{"formula": "rhombohedral Cd5S2Se2Te", "sg": "R3m, rhombohedral", "xc": "r2SCAN", "density of electronic states g(E) within roughly 0.2 eV on either side of the Fermi level [states/eV per atom]": 0.115}
{"formula": "Sc2GeSe", "sg": "R-3m", "case": "+2.25% shear strain between [0001] and [1-100]", "xc": "WC", "density of electronic states g(E) within roughly 0.2 eV on either side of the Fermi level [states/eV per atom]": 0.222, "avg. Fermi velocity vF [10⁵ m/s]": 5.169}
{"formula": "NbTiZnIn", "sg": "P4mm", "xc": "PBEsol", "density of electronic states g(E) within roughly 0.2 eV on either side of the Fermi level [states/eV per atom]": 0.660, "avg. Fermi velocity vF [10⁵ m/s]": 3.343, "arithmetic mean of the Voigt and Reuss shear moduli [GPa]": 64.42, "VRH-averaged elastic modulus E [GPa]": 166.3, "c11 [GPa]": 228.2, "c12 [GPa]": 82.42}
{"formula": "β-ZrSi", "case": "uniaxially strained by +2.4% along [010], zero transverse strain", "xc": "HISS", "density of electronic states g(E) within roughly 0.2 eV on either side of the Fermi level [states/eV per atom]": 0.209, "avg. Fermi velocity vF [10⁵ m/s]": 6.212, "ΔE vs. the undeformed cell [meV/atom]": 10.89, "uniaxial stress (tension positive) [GPa]": 8.130}
{"formula": "tetragonal Cr2Tl", "sg": "I4/mmm, tetragonal", "xc": "PBEsol", "density of electronic states g(E) within roughly 0.2 eV on either side of the Fermi level [states/eV per atom]": 0.936, "avg. Fermi velocity vF [10⁵ m/s]": 2.941}
{"formula": "fluorite-type CoSi2", "sg": "Fm-3m, cubic", "case": "biaxially strained by +2% in the (001) plane", "xc": "OFR2", "density of electronic states g(E) within roughly 0.2 eV on either side of the Fermi level [states/eV per atom]": 0.350, "avg. Fermi velocity vF [10⁵ m/s]": 7.269, "ΔE vs. the undeformed cell [meV/atom]": 6.745, "average in-plane stress (tensile positive) [GPa]": 4.580}
{"formula": "CaRhCu4", "sg": "F-43m", "xc": "HSE06", "density of electronic states g(E) within roughly 0.2 eV on either side of the Fermi level [states/eV per atom]": 0.281}
{"formula": "orthorhombic PtPd2Cu", "sg": "Cmmm, orthorhombic", "xc": "MS2", "density of electronic states g(E) within roughly 0.2 eV on either side of the Fermi level [states/eV per atom]": 0.913, "avg. Fermi velocity vF [10⁵ m/s]": 4.089}
{"formula": "ScZrRuPt", "sg": "F-43m", "case": "+1% biaxial strain in the (001) plane", "xc": "r2SCAN", "density of electronic states g(E) within roughly 0.2 eV on either side of the Fermi level [states/eV per atom]": 0.646, "avg. Fermi velocity vF [10⁵ m/s]": 4.820, "average in-plane stress (tensile positive) [GPa]": -0.311}
{"formula": "trigonal Ti2C", "sg": "P-31m, trigonal", "case": "lattice fixed to that of W2C", "xc": "WC", "density of electronic states g(E) within roughly 0.2 eV on either side of the Fermi level [states/eV per atom]": 1.071}
{"formula": "ScTe", "sg": "P63/mmc", "xc": "HSE06", "density of electronic states g(E) within roughly 0.2 eV on either side of the Fermi level [states/eV per atom]": 0.426}
{"formula": "hexagonal LaMg3", "sg": "P6_3/mmc, hexagonal", "xc": "HSE06", "density of electronic states g(E) within roughly 0.2 eV on either side of the Fermi level [states/eV per atom]": 0.756}
{"formula": "CuPdAs", "sg": "P4/nmm", "xc": "SOGGA11", "density of electronic states g(E) within roughly 0.2 eV on either side of the Fermi level [states/eV per atom]": 0.521}
{"formula": "Cd2AgZn", "sg": "Pm", "xc": "HSE06", "density of electronic states g(E) within roughly 0.2 eV on either side of the Fermi level [states/eV per atom]": 0.226}
{"formula": "Ti4N", "sg": "Cmmm", "xc": "LDA (VWN)", "density of electronic states g(E) within roughly 0.2 eV on either side of the Fermi level [states/eV per atom]": 0.756}
{"formula": "Mg4YSc3Ir2", "sg": "Amm2", "case": "-2.25% biaxial strain in the (010) plane, other dimensions held", "xc": "MS-B86bl", "density of electronic states g(E) within roughly 0.2 eV on either side of the Fermi level [states/eV per atom]": 0.542, "ΔE vs. the undeformed cell [meV/atom]": 8.537, "average in-plane stress (tensile positive) [GPa]": -2.827}